Computed values

Crystal & Symmetry & Theory & Result \\
\hline
K3GeO3(NH2) & P-1 & r²SCAN & formation energy from the elements -1.36 eV per atom \\
BaAu$_{2}$Te$_{2}$ & I4$_{1}$/amd, no. 141 & r2SCAN + SOC & hole-band spin splitting 0.00 meV; valence-band spin-splitting constant 0.00 eV Å; energy separation of the spin-split conduction bands 0.00 meV; spin-splitting coefficient α$_{CB}$ 0.00 eV Å \\
ordered Cs$_{0.25}$Li$_{0.75}$At & Pm, no. 6 & r2SCAN+rVV10 & mean Bader atomic volume of cesium 41.9 Å^3; mean Bader atomic volume of lithium 4.3 Å^3; mean Bader atomic volume of astatine 64.3 Å^3 \\
PtGeSi & P2$_{1}$/c, no. 14 & r²SCAN & compression modulus 133 GPa \\